Calculated properties

hexagonal Mg(0001) on orthorhombic InGaN$_2$(010) [wurtzite (10-10)], lattice match 3 / r2SCAN+rVV10 (remark: this method failed a lab check: work of separation) / ideal work of separation (W$_{sep}$) 1.87 J/m²
fcc Ag(100) on orthorhombic TaVO$_5$(100) / r2SCAN+rVV10 (remark: this method failed a lab check: work of separation) / ideal work of separation (W$_{sep}$) 0.448 J/m²